monoclinic ZrO2, complex of Zr-site Ga and O-site C (Ga_Zr–C_O), charge +2, spin 1/2, on the O site with 3 Zr at a mean 2.09 Å, about C1 symmetry, nucleus: Zr with 7 O at 2.05 to 2.30 Å, 3.47 Å from the atom with the most spin
functional: r²SCAN on HSE06 geometries
remark: the isotropic part is numerically unsure by about 3 MHz; the isotropic part lacks core polarization; in a test radical the isotropic part was over 25% off the all-electron value
⁹¹Zr isotropic hyperfine coupling constant: -11.6 MHz

HfZrO4 (space group Pc), Ga on Hf's site next to a vacancy of O, polar orthorhombic phase, Hf and Zr in alternate (001) planes, charge -2, spin 1/2, on the O site with 2 Hf and 1 Zr at a mean 2.11 Å, about C1 symmetry, nucleus: Zr with 7 O at 2.04 to 2.25 Å, 3.52 Å from the atom with the most spin
functional: HSE06 hybrid DFT
remark: hardly checked against measurements for such a metal; much of the isotropic part may be the PAW potential's error; the isotropic part is numerically unsure by about 3 MHz; the orbital term is left out, and may be large; the isotropic part lacks core polarization
⁹¹Zr isotropic hyperfine coupling constant: -9.85 MHz